DFT results

MACE-MPA-0 (machine-learned potential) predicts that InV₃N₄ in Pm3̄m (remark: not the ground state) has a ΔE_f of -0.39 eV per atom. r2SCAN predicts that BiLiCa in P4/nmm has a ΔE_f of -0.94 eV per atom. PBEsol gives Al₂Ru₄NbTi in Pmm2 a ΔE_f of -0.39 eV per atom. PBE predicts that CTe₃O in Cm (remark: doubtful: it includes the strain energy of another functional's geometry) has a ΔE_f of 0.46 eV per atom. PBE+D3(BJ) gives Sc₄Te₃ in R3̄m a ΔE_f of -0.92 eV per atom. SevenNet-l3i5 (machine-learned potential) predicts that ordered Hf₀.₇₅Zr₀.₂₅O₂ in Pmm2 has a ΔE_f of -3.45 eV per atom. PET-MAD-S 1.6+D3(BJ) (machine-learned potential) predicts that Mo₂W₂S₃Te₅ in Pm has a ΔE_f of -0.47 eV per atom. PBE+U gives Na2Mn3AsO8 in R-3m a ΔE_f of -1.93 eV per atom. LDA gives ZrHfSi₂O₈ in I4̄m2 (remark: doubtful: it includes the strain energy of another functional's geometry) a ΔE_f of -3.66 eV per atom. PBE gives Al₂Co₄NbTi in Pmm2 (remark: doubtful: it includes the strain energy of another functional's geometry) a ΔE_f of -0.22 eV per atom. LDA predicts that ordered HgS₀.₈Se₀.₂ in Immm has a ΔE_f of -0.17 eV per atom. r2SCAN predicts that Ta₃SbS₁₀ in P4mm (remark: doubtful: it includes the strain energy of another functional's geometry) has a ΔE_f of -0.38 eV per atom. SevenNet-0 (machine-learned potential) gives Sn₃La₂SrO₉ in P3̄m1 a ΔE_f of -2.16 eV per atom. PBE+D3 predicts that Hg₃AuO₂ in Pmma (remark: doubtful: it includes the strain energy of another functional's geometry) has a ΔE_f of -0.13 eV per atom. PBE gives WTaC₂ in R3̄m a ΔE_f of -0.21 eV per atom. PBE predicts that Mn₉SmMg₂ in P6₃/mmc has a ΔE_f of 0.17 eV per atom. PBE predicts that SnAgCa₂ in Amm2 has a ΔE_f of -0.45 eV per atom. PET-OMAD-S (machine-learned potential) predicts that Zr₂MoC₂N in P3m1 has a ΔE_f of -0.88 eV per atom. PBEsol predicts that Pb₄CCl₄ in I4/mmm has a ΔE_f of -0.24 eV per atom. rSCAN gives ordered InP₀.₅As₀.₅ in R3m a ΔE_f of -0.38 eV per atom. PBE+U predicts that hexagonal CsMnF3 in P63/mmc has a ΔE_f of -3.01 eV per atom. PBE predicts that Sn₂CSiO₈ in C2 has a ΔE_f of -1.60 eV per atom. PBEsol gives cubic tungsten(VI) oxide a ΔE_f of -2.24 eV per atom. In the lab, it shows a formation enthalpy of -843 kJ/mol, or -2.18 eV/atom (ReO3 type). PBEsol gives Sb3B5As8 in Pm (remark: doubtful: it includes the strain energy of another functional's geometry) a ΔE_f of 0.26 eV per atom.